Calculated properties

Calculations on ZrS2 [No. 29] (+1.5% uniaxial deformation along [100]) with GFN1-xTB (tight binding) yield a volume of 21 Å³ per atom.
Calculations on Ge3Si [R3m] (-1.2% biaxial strain in the (11-20) plane) with PBE yield a calculated smallest direct gap of 0.198 eV.